Simulation summary

Formula, Space group, Case, Theory, Result
cerium thioborate (CeBS3), #33, "(110) surface plane, B-terminated, with 2 S beneath", r2SCAN, outward relaxation of surface B atoms relative to the slab center -0.06 angstrom
HfNi2Pt, P4/mmm, "(111) surface, ending in HfNi2Pt over HfNi2Pt", r2SCAN, outward relaxation of surface Hf atoms relative to the slab center -0.03 angstrom; outward relaxation of surface Pt atoms relative to the slab center -0.01 angstrom; outward relaxation of surface Ni atoms relative to the slab center -0.09 angstrom
BaW2TeO9, #4, "(001) surface plane, O-terminated, with Te beneath", r2SCAN, outward relaxation of surface O atoms relative to the slab center 0.00 angstrom
dolomite-type MgSn(BO3)2, -, "(10-14) surface plane, terminated by 2 O, with MgSnB2O2 beneath", r2SCAN, outward relaxation of surface O atoms relative to the slab center -0.01 angstrom